Calculated properties

formula & symmetry & system & theory & remark & result \\
\hline
4H-SiC & P63mc & Mg on Si's site next to interstitial C, 4H polytype, charge -2, Cs symmetry, local vibrational mode: the 2nd highest of 3, mainly a stretch of Si-C & r2SCAN & may lie within the host's longitudinal optical band & wave number within the harmonic approximation 975 cm-1; harmonic frequency with ¹³C substituted for ¹²C at the defect C atom 967 cm-1; harmonic wavenumber for ¹²C → ¹³C substitution at a site 1.33 Å from the C atom of the defect 967 cm-1 \\
diamond cubic Si & Fd-3m & interstitial C next to interstitial H, charge +1, Cs symmetry, local vibrational mode: the 3rd highest of 7, a bend or wag of H across its bond to C & HSE06 at r²SCAN's lattice & - & ω$_{harm}$ (64-site cell, 1 k-point) 978 cm-1 \\
bixbyite In$_{2}$O$_{3}$ & Ia$\bar{3}$ & O self-interstitial, charge +2, C1 symmetry, local vibrational mode: the 2nd highest of 2, an asymmetric O-O-O stretch & RPBE at r²SCAN's lattice & its lab check passed, but had no case like this & wave number within the harmonic approximation 710 cm-1 \\
fluorite CaF$_{2}$ & - & complex formed by a vacancy on the F sublattice and F-site O, charge 0, C2v symmetry, local vibrational mode: the 2nd highest of 3 & RPBE at r²SCAN's lattice & may lie within the host's longitudinal optical band & wave number within the harmonic approximation 453 cm-1 \\